Within DFT (r2SCAN), monoclinic strontium manganese zirconium nitride SrMnZrN$_{3}$ [P2$_{1}$/m] is found to have a magnitude of e²qQ/h at the Mn site of 49.6 MHz, a highest nuclear quadrupole resonance frequency of manganese of 14.9 MHz, a zirconium electric field gradient (V$_{zz}$) of 7.25 ×10²¹ V/m², an EFG asymmetry parameter η at the Zr site of 0.01, a magnitude of e²qQ/h at the Zr site of 30.9 MHz and a highest nuclear quadrupole resonance frequency of zirconium of 9.26 MHz.

monoclinic CrO$_{12}$P$_{4}$ [P2$_{1}$] was studied in r2SCAN+U, where its NN P–O separation equals 1.45 Å and its NN Cr–O separation equals 1.85 Å.

monoclinic manganese zirconium selenide Mn$_{2}$Zr$_{3}$Se$_{8}$ [C2/m] was studied in r2SCAN+rVV10, where its single-crystal elastic constant C46 equals -1.5 GPa.

Within r2SCAN+rVV10, orthorhombic BiLa$_{4}$NS$_{2}$ [Cmcm] is found to have an average interband ε₂ between 800 and 2500 nm of 11.